{"compound": "Si5C4Ge", "space_group": "Imm2, No. 44", "method": "PET-OMat-S (machine-learned potential)", "remark": "without LO-TO splitting", "highest phonon wavenumber at q = 0 (without LO–TO splitting) [1/cm]": 796}
{"compound": "VPtSSe3", "space_group": "P3m1, No. 156", "method": "r2SCAN+D3(BJ)", "average volume per atom [Å^3/atom]": 20.1}
{"compound": "tin(II) oxide", "space_group": "Pmn2_1, No. 31", "system": "+1% biaxial strain in the (010) plane, other dimensions held", "measured": "unstrained SnO (tP4, P4/nmm): static permittivity 9.72", "method": "PBE+D3(BJ)", "ε(0)": 14.4}
{"compound": "Tl3Br2I", "space_group": "P-6m2", "method": "MS2", "remark": "doubtful: it includes the strain energy of another functional's geometry", "E_f [eV per atom]": -0.74}
{"compound": "tellurium-I", "system": "-2.25% uniaxial strain along [11-20]", "measured": "unstrained Te (A8, P3121): a = 4.456, c = 5.927 Å (298 K); unstrained Te (hexagonal (trigonal symmetry), P3121): density 6.24 g/cm³ (298 K)", "method": "DFT-PBEsol", "a [Å]": 4.307, "lattice parameter c [Å]": 6.002, "density [g/cm³]": 6.689, "mean nearest-neighbour (NN) spacing [Å]": 2.913, "shortest center-to-vertex distance in the Te coordination polyhedron [Å]": 2.911, "maximum first-shell bond length around tellurium [Å]": 2.918}
{"compound": "NbWAl10", "space_group": "P312", "method": "DFT-r2SCAN", "remark": "doubtful", "electronic DOS in a window of about ±0.4 eV centered on the Fermi energy [states/eV per atom]": 0.281}
{"compound": "Sc6AlN7", "space_group": "R-3m", "method": "DFT-PBE", "E_f [eV per atom]": -1.79}
{"compound": "TiNbC2", "space_group": "P-6m2, No. 187", "method": "PET-OMat-S (machine-learned potential)", "average volume per atom [Å^3/atom]": 11.3}
{"compound": "Zn2SSe", "space_group": "P3m1, No. 156", "system": "+0.5% uniaxial strain along [0001]", "method": "DFT-PBEsol", "average transverse strain [%]": -0.126}
{"compound": "WMoO6", "space_group": "Amm2, No. 38", "system": "at 1.5 GPa", "method": "DFT-PBE", "maximum first-shell bond length around oxygen [Å]": 1.904, "volume change [%]": -1.295}
{"compound": "NbWCN", "space_group": "P3m1, No. 156", "method": "MACE-MPA-0 (machine-learned potential)", "average volume per atom [Å^3/atom]": 10.7}
{"compound": "Hg6S2SeTe3", "space_group": "Cm, No. 8", "method": "Stillinger-Weber (force field)", "bulk elastic modulus [GPa]": 50}